amorphous 61.9In2O3–30.5SiO2–7.6Ga2O3 (mol%)
functional: r2SCAN with HSE06's shift
remark: a learned potential made the glass
refractive index at a wavelength of 633 nm: 1.970

amorphous 67.3In2O3–19.6Ga2O3–13.1GeO2 (mol%)
functional: r2SCAN with HSE06's shift
remark: a learned potential made the glass
refractive index at a wavelength of 633 nm: 2.066

amorphous Si60H40 (mass density 2.170 g cm⁻³)
functional: r2SCAN with HSE06's shift
remark: a learned potential made the glass; this method failed a lab check: refractive index
refractive index at a wavelength of 633 nm: 3.639

amorphous Si0.76La0.24O1.414N0.31
functional: r2SCAN with HSE06's shift
remark: a learned potential made the glass
refractive index at a wavelength of 633 nm: 1.741

amorphous 27.4In2O3–45.9ZnO–26.8SnO2 (mol%)
functional: r2SCAN with HSE06's shift
remark: a learned potential made the glass
refractive index at a wavelength of 633 nm: 2.104

amorphous Zn66Ga34 oxide
functional: r2SCAN with HSE06's shift
remark: a learned potential made the glass
refractive index at a wavelength of 633 nm: 1.970

amorphous 76ZnO–24MgO (mol%)
functional: r2SCAN with HSE06's shift
remark: a learned potential made the glass
refractive index at a wavelength of 633 nm: 1.967

amorphous 49.6In2O3–24.3Ga2O3–26.1SnO2 (mol%)
functional: r2SCAN with HSE06's shift
remark: a learned potential made the glass
refractive index at a wavelength of 633 nm: 2.068

amorphous 76.5SiO2–14.2Al2O3–5.6B2O3–3.7La2O3 (mol%)
functional: r2SCAN with HSE06's shift
remark: a learned potential made the glass
refractive index at a wavelength of 633 nm: 1.542

amorphous B54Si38La8 oxynitride with 24% N
functional: r2SCAN with HSE06's shift
remark: a learned potential made the glass
refractive index at a wavelength of 633 nm: 1.633

amorphous 64.6SnO2–22In2O3–13.4ZnO (mol%)
functional: r2SCAN with HSE06's shift
remark: a learned potential made the glass
refractive index at a wavelength of 633 nm: 2.102

amorphous 64.9SnO2–19.6Ga2O3–15.5In2O3 (mol%)
functional: r2SCAN with HSE06's shift
remark: a learned potential made the glass
refractive index at a wavelength of 633 nm: 2.039

amorphous 58.7In2O3–41.3MgO (mol%)
functional: r2SCAN with HSE06's shift
remark: a learned potential made the glass
refractive index at a wavelength of 633 nm: 2.058

amorphous 73ZnO–27SnO2 (mol%)
functional: r2SCAN with HSE06's shift
remark: a learned potential made the glass
refractive index at a wavelength of 633 nm: 2.088

amorphous 57.1ZnO–16.1In2O3–18.6SiO2–8.1Ga2O3 (mol%)
functional: r2SCAN with HSE06's shift
remark: a learned potential made the glass
refractive index at a wavelength of 633 nm: 1.927

amorphous 49.1ZnO–31.1SnO2–15Al2O3–4.8Ga2O3 (mol%)
functional: r2SCAN with HSE06's shift
remark: a learned potential made the glass
refractive index at a wavelength of 633 nm: 1.934